Compound	Symmetry	Case	Method	Remark	Result
MgHgS2 (010)	Cm	4.1 Å slab	HSE06	-	mean distance to the closest neighbouring atom 2.395 Å; z_max − z_min of the slab's atomic positions 2.561 Å; closest atom–atom distance 2.363 Å
TiTa	P4/nmm	-	SevenNet-l3i5 (machine-learned potential)	-	volume per atom 17.7 Å^3/atom
AlB2-type YSi2	-	-	r²SCAN+D3(BJ)-ATM	-	mean density of states in a window of roughly ±0.4 eV centred on E_F 0.510 states/eV per atom
CsRbPb2Br6	P4/mmm	-	HSE06	-	volume per atom 42.2 Å^3/atom
MnNi2Al3	-	film, in (110) orientation,, thickness ≈ 8 Å, Zn substituted for the outermost Al	HSEsol	doubtful	vacuum work function 4.67 eV
Y3BiO6	R-3	La_{Y} center, 1 of 12 replaced	HSEsol	-	theoretical width of the largest electronic gap close to E_F 3.717 eV; theoretical occupied-unoccupied gap 3.717 eV
AgNO3 (001)	P2_12_12	10.2 Å slab	r2SCAN	-	valence band maximum below the vacuum level 6.77 eV
Ti3Mo2Pt (010)	Cmmm	19.9 Å slab	r²SCAN+SOC	-	vacuum work function 4.31 eV
GdZnAsO	P4/nmm	-	HSEsol	-	maximum spin magnetic moment on a single atom 6.856 μB
Mn4CoCu7Al4	P-43m	-	PBEsol	-	volume per atom 12.3 Å^3/atom
Sn2PtS6	C2/m	sheet, 1 layer	r²SCAN+D3(BJ)	-	E_f -0.52 eV atom⁻¹
Sc3Ru2NiSn3	-	film, in (10-10) orientation,, ≈13-Å-thick layer with the outermost Sc substituted by Ti, indices in the ordered crystal's lattice basis	HISS+SOC	-	theoretical band gap 0.00 eV